## an extra Nb atom in amorphous ZrB2, relaxed from the largest voids, mean over sites
RPBE on r2SCAN geometries results
remark: the same calculation in r2SCAN missed its lab check; a learned potential made the glass; single hops understate the barrier to diffusion
barrier of the easiest single hop: 1.83 eV
solution energy at the easiest hop's saddle (against bulk Nb): 2.06 eV

## an extra Sb atom in amorphous Ti37Al27C36, relaxed from the largest voids, mean over sites
RPBE on r2SCAN geometries results
remark: the same calculation in r2SCAN missed its lab check; a learned potential made the glass; other atoms move most in some hops; single hops understate the barrier to diffusion
barrier of the easiest single hop: 1.66 eV

## interstitial W in amorphous Ru₄₆W₂₈N₂₆, atom relaxed after insertion at the largest voids, unweighted mean over sites
PBEsol on r2SCAN geometries results
remark: the same calculation in r2SCAN missed its lab check; a learned potential made the glass; single hops understate the barrier to diffusion
barrier of the easiest single hop: 1.68 eV
solution energy at the easiest hop's saddle (against bulk W): 1.82 eV

## interstitial La in amorphous MoN, atom relaxed after insertion at the largest voids, unweighted mean over sites
r2SCAN meta-GGA results
remark: this method missed its lab check; a learned potential made the glass; some hops end in hardly any well; single hops understate the barrier to diffusion
barrier of the easiest single hop: 2.63 eV

## an extra In atom in amorphous Ta39Al14N47, relaxed from the largest voids, mean over sites
r2SCAN meta-GGA results
remark: this method missed its lab check; a learned potential made the glass; other atoms move most in some hops; single hops understate the barrier to diffusion
barrier of the easiest single hop: 1.88 eV
solution energy at the easiest hop's saddle (against bulk In): 4.77 eV

## interstitial Ga in amorphous Zr₄₁Si₁₁N₄₈, atom relaxed after insertion at the largest voids, unweighted mean over sites
r2SCAN meta-GGA results
remark: this method missed its lab check; a learned potential made the glass; the glass settled further at some sites; some hops end in hardly any well; single hops understate the barrier to diffusion
barrier of the easiest single hop: 1.22 eV
solution energy at the easiest hop's saddle (against bulk Ga): 1.85 eV

## an extra Li atom in amorphous Ni60Nb40, relaxed from the largest voids, mean over sites
PBEsol on r2SCAN geometries results
remark: the same calculation in r2SCAN missed its lab check; a learned potential made the glass; some hops don't start from their lowest state; single hops understate the barrier to diffusion
barrier of the easiest single hop: 1.00 eV

## interstitial La in amorphous Ni₆₀Nb₄₀, atom relaxed after insertion at the largest voids, unweighted mean over sites
RPBE on r2SCAN geometries results
remark: the same calculation in r2SCAN missed its lab check; a learned potential made the glass; other atoms move most in some hops; single hops understate the barrier to diffusion
barrier of the easiest single hop: 1.64 eV

## interstitial Na in amorphous Ta₃₉Al₁₄N₄₇, atom relaxed after insertion at the largest voids, unweighted mean over sites
r2SCAN meta-GGA results
remark: this method missed its lab check; a learned potential made the glass; other atoms move most in some hops; single hops understate the barrier to diffusion
barrier of the easiest single hop: 1.82 eV
solution energy at the easiest hop's saddle (against bulk Na): 2.75 eV

## interstitial Bi in amorphous Ta₅₀Si₂₀N₃₀, atom relaxed after insertion at the largest voids, unweighted mean over sites
r2SCAN meta-GGA results
remark: this method missed its lab check; a learned potential made the glass; single hops understate the barrier to diffusion
barrier of the easiest single hop: 2.61 eV

## interstitial Sb in amorphous Ru₃₇Ta₃₇N₂₆, atom relaxed after insertion at the largest voids, unweighted mean over sites
r2SCAN meta-GGA results
remark: this method missed its lab check; a learned potential made the glass; single hops understate the barrier to diffusion
barrier of the easiest single hop: 2.98 eV
solution energy at the easiest hop's saddle (against bulk Sb): 3.92 eV